One impact of a neutral 8 eV He atom on clean (100)-oriented tungsten surface (normal incidence, impact parameters 1.46 and 1.59 Å to two top-layer W atoms, slab at 0 K, depth measured from the topmost host atom, positive inward) was studied in r²SCAN molecular dynamics (remark: one trajectory, not a mean), where its depth of the projectile (at 24.5 fs) equals 0.12 Å, its depth of the projectile (at 28 fs) equals -0.01 Å, its depth of the projectile (at 37.1 fs) equals -0.99 Å, its depth of the projectile (at 44.4 fs) equals -2.10 Å, its depth of the projectile (at 47.9 fs) equals -2.67 Å and its depth of the projectile (at 54.9 fs) equals -3.80 Å.